Simulation summary

Within r²SCAN, the (110) surface of Sc3Ge7 [Cmmm] (ending in half a plane of Ge over Ge and Sc) is found to have a γ_surf of 0.92 J/m2.